formula; space group; system; functional; theoretical minimum direct energy gap [eV]
KAlS3; Cmc2_1, No. 36; cell parameters taken from KTlS3; HSE06 hybrid DFT; 1.667
Y5InN6; P2/m, No. 10; +0.8% biaxial strain parallel to (010); DFT (PBEsol); 0.561
ordered InP0.25As0.75; Pmm2, No. 25; -; r2SCAN0; 1.417
InSiO3; P-31m, No. 162; -; HSE06 hybrid DFT; 3.497